DFT results

| Compound | Symmetry | System | Theory | Remark | Result |
|---|---|---|---|---|---|
| Ta5NbN3 | #8 | - | PET-OMAD-S (machine-learned potential) | - | Hill shear modulus 122.5 GPa; Young's modulus (Voigt–Reuss–Hill average) 317.6 GPa; max. Γ phonon freq. (computed cell) 609.0 cm⁻¹; mixing energy relative to Nb2N and Ta2N in the P-31m structure -4.476 meV atom⁻¹; Poisson's ratio from the Hill-averaged bulk and shear moduli 0.297; speed of sound (longitudinal, polycrystalline) 5.385 km s⁻¹ |
| ordered W0.5Mo0.5SSe | #8 | atomically thin sheet, 3 layers | r2SCAN+D3(BJ) | doubtful | electron affinity 3.67 eV |